crystal & symmetry & system & functional & remark & result & experimental value \\
\hline
Sn₂NiCuAg₄ & Pm & uniaxial strain ∥ [100]: -0.5% & DFT (PBEsol) & - & density of electronic states g(E) within roughly 0.2 eV on either side of the Fermi level 0.366 states/eV per atom & - \\
GaInPt & P4/nmm & - & PET-OMat-S (machine-learned potential) & - & lowest ω_opt(Γ) (< 0 if imaginary) 70.84 cm-1 & - \\
As₂S₂Se & Immm & - & PET-OMat-S (machine-learned potential) & - & lowest ω_opt(Γ) (< 0 if imaginary) -148.1 cm-1 & - \\
wurtzite aluminum nitride & - & - & HISS & - & electron effective mass m* 0.33 m₀ & - \\
Pt₃Ag₂IrMo₂ & Pmm2 & uniaxial strain ∥ [001]: -3% & r2SCAN meta-GGA & - & density of electronic states g(E) within roughly 0.2 eV on either side of the Fermi level 0.857 states/eV per atom; ΔE vs. the undeformed cell 10.99 meV/atom; σ_uniaxial (tensile > 0) -8.030 GPa & - \\
Al₅Co₄Mn & P4/mmm & +1.5% [100] uniaxial strain, lateral dimensions fixed & r2SCAN meta-GGA & doubtful & calculated bandgap 0.00 eV & - \\
Pd2NiSn & P4/mmm & - & RPA@r2SCAN & doubtful: it includes the strain energy of another functional's geometry & enthalpy of formation -0.44 eV per atom & - \\
iron platinum & R3̄m & - & r2SCAN meta-GGA & - & magnetic moment per atom 1.70 μB/atom & FePt (L1_0, P4/mmm): saturation moment per atom = 1.7 μB (approximate value, magnetometry) \\
Ni₂ZnLu₂ & Immm & uniaxial strain ∥ [100]: -4.5% & r2SCAN meta-GGA & - & density of electronic states g(E) within roughly 0.2 eV on either side of the Fermi level 0.675 states/eV per atom; ΔE vs. the undeformed cell 12.23 meV/atom; σ_uniaxial (tensile > 0) -4.452 GPa & - \\
TlInF₆ & R3̄ & - & HSE06+BSE & - & binding energy of the lowest zero-momentum exciton 0.891 eV; n at 589 nm including e–h interaction 1.724 & - \\
In2AlPAs2 & P-3m1 & - & DFT-LDA & - & density of electronic states g(E) within roughly 0.2 eV on either side of the Fermi level 0.501 states/eV per atom & - \\
orthorhombic tungsten(VI) oxide & Pbcn & at 4 GPa & DFT (PBEsol) & doubtful: the result may have an error that comes from the set-up or the analysis & electron effective mass m* 0.36 m₀ & WO3 (P21/c) at ambient pressure: electron mass = 0.9 m_e (298 K, approximate value) \\
VS₂H & R3m & - & RPA@r2SCAN & - & enthalpy of formation -0.70 eV per atom & - \\
PbSr₃S₄ & P4/mmm & - & PET-OMat-S+D3(BJ) (machine-learned potential) & - & bulk modulus K 53 GPa & - \\
Mg₃Pb₂S₄Se & R3m & - & DFT-LDA & - & calculated Eg^dir 1.091 eV & - \\
CsNa2SbSe4 & I-42m & - & MACE-MPA-0 (machine-learned potential) & - & bulk modulus K 16 GPa & - \\
SbB₃N₄ & Cm & cell parameters taken from AlB₃N₄ & HSE06 hybrid DFT & - & calculated bandgap 1.03 eV & - \\
HfNb2Sn & P21/m & - & DFT (PBEsol) & - & lattice constant a 4.308 Å; b lattice parameter 3.608 Å; c-axis length 10.30 Å; density 10.22 g/cm³; ⟨dNN⟩ 2.832 Å; conventional unit cell angle β 101.2 ° & - \\
Au₂C₂N₂SeS & Pm & - & r2SCAN meta-GGA & - & electron effective mass m* 1.13 m₀ & - \\
WTa₄SSe₉ & R3m & - & DFT-LDA & doubtful: it includes the strain energy of another functional's geometry & enthalpy of formation -0.78 eV per atom & - \\
Ga₃PAsSb & P3m1 & P3m1 atomic arrangement with 17% mixed pairs & PET-MAD-S 1.6 (machine-learned potential) & - & relative energy vs. the P3m1 ordering with 33% heteroatomic pairs 1.063 meV/atom & - \\
GaIr₂Fe₄Si & P4̄m2 & - & HSE06 hybrid DFT & - & calculated bandgap 0.00 eV & - \\
CdIn4Se7 & C2/c & on the lattice of CdGa4Se7 & r2SCANh & - & calculated bandgap 1.47 eV & - \\
CuTiB & P3̄m1 & - & GAM & - & average volume per atom 11.8 Å³ per atom & - \\